{"compound": "Ga1 In1 O4 Zn1", "space_group": "P2/m", "system": "W(In)–V(Ga) complex, Ga and Zn ordered in rows, charge +1, spin 1/2, on the In site with 6 O at a mean 2.19 Å, about C1 symmetry, nucleus: W with 7 O at 1.79 to 2.41 Å, part of the defect, 4.52 Å from the atom with the most spin", "method": "r²SCAN on HSE06 geometries", "remark": "not fully relaxed", "atomic spin population (Voronoi partitioning) [electrons]": 0.000}
{"compound": "non-crystalline SiO2 of normal mass density from a bond-switching simulation", "system": "one Kr atom, most stable site in a single supercell, center 2.85 Å from the nearest unperturbed host atom, shortest guest–host distance d(Kr–O) = 3.00 Å", "method": "rev-vdW-DF2 on r²SCAN+rVV10 geometries", "remark": "not checked against measurements; the glass is a bond-switching model", "E(host + dissolved gas) − E(host) − E(free gas) [eV]": -0.06}
{"compound": "a single W adatom at a B step (with a triangular microfacet) of Pt(111)", "method": "RPBE", "remark": "the same calculation in r2SCAN+rVV10 missed its lab check on metal adatoms; the adatom is metastable, as it's lower once it enters or rearranges the surface; the program warned about an electronic state", "step-foot adsorption energy, E_ads = E(slab+atom) − E(slab) − E(atom) [eV]": -6.836}
{"compound": "amorphous Ta2O5 with 4.7×10¹⁴ OH/cm²", "system": "reaction O-[C5H13O2Si]* + Hf(NMe2)4 → O-Hf(NMe2)3* + [C5H13O2Si]NMe2 (Hf(NMe2)4 = tetrakis(dimethylamido)hafnium) at a full inhibitor layer of trimethoxy(propyl)silane (bound by Si(nPr)(OMe)3 + H* → SiC5H13O2* + CH4O; 1.6 per nm²), 1.27 nm² surface unit cell", "method": "optB88-vdW//r²SCAN+rVV10", "remark": "not checked against measurements; one patch of a glass that a learned potential made; other bonds change too; the separated products may be too high; the slab has a lower form", "ΔEr for non-interacting reactants going to non-interacting products [eV]": 0.02}